{"compound": "orthorhombic Rh3Pt3Zr4Hf2", "space_group": "Pmmn", "system": "2 + 2 superlattice", "method": "r²SCAN", "cell volume per atom [Å^3/atom]": 18.4}
{"compound": "cubic Rh3GdC", "space_group": "Pm-3m", "method": "PET-OMat-S (machine-learned potential)", "cell volume per atom [Å^3/atom]": 14.7}